## CrPSe3 (No. 12)
hybrid DFT (HSE06) results
theoretical E_gap: 0.00 eV

## Bi4Cd4Sr3BaS2 (No. 38), at 3 GPa
DFT (r2SCAN) results
atomic volume: 30.2 Å³/atom

## half-Heusler YNiBi (F-43m), -2% biaxial strain in the (001) plane
DFT (r2SCAN) results
density: 9.098 g cm⁻³
average nearest-neighbor distance: 2.765 Å
shortest center-to-vertex distance in the Bi coordination polyhedron: 2.765 Å
longest Bi bond length in the first coordination shell: 2.765 Å
strain along the (001) plane normal: 0.986 %

## CdCsN3O6 (No. 146)
DFT (LDA) results
remark: doubtful: it includes the strain energy of another functional's geometry
E_form: -0.95 eV atom⁻¹

## SnAl4SiTe2 (No. 82)
hybrid DFT (HSE06) results
density: 3.751 g cm⁻³
average nearest-neighbor distance: 2.543 Å
lattice parameter along the a axis: 6.078 Å
c lattice constant: 12.22 Å
mean distance between the tellurium site and the 4 closest atoms: 2.752 Å

## Ni2NpGe2 (No. 139)
DFT (LDA) results
remark: not the ground state
E_form: -0.26 eV atom⁻¹

## PtIn2GeO6 (R3), +3.6% uniaxial strain along [0001]
vdW-DF2 results
atomic volume: 14.1 Å³/atom

## Ag3Sr (No. 62)
DFT-PBEsol results
electronic density of states near the Fermi level (within about 0.4 eV): 0.394 states/eV per atom
relative energy vs. the R-3m polymorph: -35.55 meV per atom

## AlInV4C2 (No. 187), at 6 GPa
SOGGA results
atomic volume: 11.9 Å³/atom

## Zn6CuRuSr2 (No. 12), (001)-plane biaxial strain: +1%
DFT (r2SCAN) results
lattice parameter along the a axis: 11.23 Å
lattice constant b: 6.507 Å
c lattice constant: 6.780 Å
density: 5.877 g cm⁻³
average nearest-neighbor distance: 2.562 Å
shortest center-to-vertex distance in the Sr coordination polyhedron: 3.346 Å

## Mg6YLu (No. 123), at the lattice parameters of LuYIn6
DFT (LDA) results
remark: doubtful
electronic density of states near the Fermi level (within about 0.2 eV): 0.887 states/eV per atom

## GaAgTi (No. 194)
MACE-MPA-0 (machine-learned potential) results
C44: 30.02 GPa
polycrystalline Poisson's ratio ν (Hill average): 0.340
longitudinal wave velocity of the polycrystalline aggregate: 4.374 km s⁻¹
aggregate shear-wave velocity VS: 2.152 km s⁻¹
Debye temperature from elastic constants: 282.9 K

## V5Ge (No. 65), (100)-plane biaxial strain: +0.75%
DFT (r2SCAN) results
electronic density of states near the Fermi level (within about 0.2 eV): 0.847 states/eV per atom
strain energy Es: 1.250 meV per atom
direction-averaged in-plane stress σip (positive for tension): 1.914 GPa

## Pd9Cr2Ti (No. 123)
DFT (r2SCAN) results
atomic volume: 14.8 Å³/atom

## CuAgK2Te2 (No. 187)
AM05 results
Debye temperature from elastic constants: 212.7 K

## Ti3GeN2 (No. 194), (11-20)-plane biaxial strain: -0.75%
DFT (r2SCAN) results
atomic volume: 11.5 Å³/atom

## SnTiBa2O6 (No. 123)
optPBE-vdW results
atomic volume: 13.9 Å³/atom

## IrFe4Ti (No. 216)
hybrid DFT (HSE06) results
remark: doubtful: it includes the strain energy of another functional's geometry
E_form: -0.10 eV atom⁻¹

## Zr3PtS8 (P-3m1)
DFT (LDA) results
remark: doubtful: it includes the strain energy of another functional's geometry
E_form: -1.40 eV atom⁻¹

## TaS2, freestanding sheet, uniaxial strain of -1.2% in the sheet plane, transverse to the shortest primitive vector
DFT (LDA) results
electron work function: 6.20 eV

## Zn2V3MnO8 (R-3m), -0.75% biaxial strain in the (0001) plane
DFT-PBEsol results
electronic density of states near the Fermi level (within about 0.4 eV): 0.592 states/eV per atom
degree of spin polarisation around EF: 59.60 %
maximum atom-resolved spin moment: 3.723 μ_B
strain energy Es: 0.990 meV per atom
direction-averaged in-plane stress σip (positive for tension): -1.931 GPa

## Re2V (No. 227)
DFT-PBEsol results
atomic volume: 15.3 Å³/atom

## tetragonal U3Si
PBEsol+SOC results
remark: doubtful: it includes the strain energy of another functional's geometry
relative energy vs. the Fmmm polymorph: 0.820 meV per atom

## Ga4Ag3PdBa2 (No. 115)
MS1 results
remark: doubtful: it includes the strain energy of another functional's geometry
E_form: -0.43 eV atom⁻¹